Calculated properties

Calculations on IrMgLa2Sr (P4/mmm) with r2SCAN meta-GGA yield a number of electrons in occupied 5d states per La atom of 2.4, an occupied La 5d band centre relative to EF of -1.85 eV, a number of electrons in occupied 4f states per La atom of 0.2, an occupied La 4f band centre relative to EF of -1.95 eV, a number of electrons in occupied 5d states per Ir atom of 8.1 and an occupied Ir 5d band centre relative to EF of -2.94 eV.